First-principles data

monoclinic Ga4N2PSb (space group Pm) was studied in vdW-DF3-opt1, where its E_form equals -0.2 eV/atom.
Ga2In2BN5 (space group Imm2) was studied in GGA-PBEsol (remark: without LO-TO splitting), where its maximum zone-center phonon frequency (no LO-TO splitting) equals 858 cm-1.
Within GGA-PBEsol, trigonal Ge2Pt2Rh (space group P-3m1) (remark: without LO-TO splitting) is found to have a maximum zone-center phonon frequency (no LO-TO splitting) of 238 cm-1.
Within GGA-PBEsol, monoclinic Se5Te (space group C2) is found to have a speed of sound (shear waves, polycrystal) of 1.835 km s⁻¹ and a Debye temperature derived from elastic moduli of 206.1 K.